compound & space group & case & functional & result \\
\hline
Li$_{6}$MgTe$_{4}$ & Cmcm & gap: HSE06, wavelength: 589, thickness: 500 & r²SCAN+rVV10 & calculated E$_{P}$ at the smallest direct gap 0.14 eV \\
CsTi$_{3}$InBi$_{4}$ & P6/mmm & - & r²SCAN+rVV10 & calculated density 7.42 g/cm3; decomposition energy ΔE$_{d}$ (compound minus competing phases) 50 meV atom⁻¹; cohesion energy 3.48 eV per atom; density of states at the Fermi energy 0.34 per eV per atom \\